Simulation summary

Task: estimate the r²SCAN result for KCaSiO3(OH) (space group #4).
Answer: silicon electric field gradient (Vzz) 3.64 ×10²¹ V/m² and η of the EFG at Si 0.35

Task: estimate the r²SCAN+rVV10 result for Sn2GeTe3 (space group #164).
Answer: dNN(Ge–Te) 3.01 Å and dNN(Sn–Te) 3.14 Å

Task: estimate the r²SCAN result for RbK3Cr2O8 (space group #164).
Answer: average QTAIM charge of Rb 0.88 e, average QTAIM charge of K 0.89 e, average QTAIM charge of Cr 2.17 e and average QTAIM charge of O -0.99 e

Task: estimate the r²SCAN result for CrMn2Fe4 (space group #1).
Answer: partial DOS of Cr 3d states at EF per eV and Cr atom 0.37, partial DOS of Mn 3d states at EF per eV and Mn atom 0.41 and partial DOS of Fe 3d states at EF per eV and Fe atom 0.48

Task: estimate the r²SCAN result for Ca2Au7Ga2 (space group #12).
Answer: hyperbolic spectral bandwidth Δ(ħω) 0.00 eV and average interband ε₂ between 800 and 2500 nm 43

Task: estimate the r²SCAN result for PdCuP (space group #216).
Answer: unscreened free-electron (Drude) plasma energy 7.59 eV, lowest-energy plasmon 19.50 eV, localised surface plasmon Q factor (−ε1/ε2) for 633 nm light 4.9, solar absorptance of an opaque sample 25 %, luminous transmittance of a 10 nm thick film 75 % and average interband ε₂ between 800 and 2500 nm 8.0

Q: What does r²SCAN give for Mn3Co (space group P4/mmm)?
A: The bulk modulus is 105 GPa.

Task: estimate the r²SCAN result for AgAu6Sn2 (space group #12).
Answer: average volume per atom 20.0 A^3/atom

Task: estimate the r²SCAN result for Li2Sc2HfS6 (space group #12).
Answer: m*h,b 0.53 m0, hole effective mass along [100] 0.56 m0 and hole effective mass perpendicular to the ab plane 1.7 m0

Q: What does r²SCAN give for Sr4Ni3C5 (space group #12)?
A: The single-crystal elastic constant C46 is -1.0 GPa.

Task: estimate the r²SCAN+rVV10 shifted to the HSE06 gap result for Ba5RhBr5 (space group #12).
Answer: long-wavelength refractive index 2.83, optical dielectric constant 7.99, index of refraction at 589 nm 2.26, long-wavelength refractive-index anisotropy 0.408, birefringence at a wavelength of 589 nm 0.504 and lowest photon energy with direct absorption coefficient α_dir ≥ 1 μm⁻¹ 0.66 eV

Task: estimate the r²SCAN result for VNi12Ga3 (space group #123).
Answer: calculated band gap Eg 0.00 eV

Q: What does r²SCAN give for YRh3Ge2 (space group P6/mmm)?
A: The average QTAIM charge of Y is 1.84 e, the average QTAIM charge of Rh is -0.71 e and the average QTAIM charge of Ge is 0.15 e.

Q: What does r²SCAN give for Ag3GeF8 (space group #21)?
A: The DOS at EF is 0.44 per eV per atom.

Q: What does r²SCAN give for YNiAl2 (space group #62)?
A: The average volume per atom is 17.6 A^3/atom.

Q: What does r²SCAN give for ScRhSb (space group #216)?
A: The real part of the dielectric function at 633 nm is 13 and the imaginary part of the relative permittivity at 633 nm is 2.0.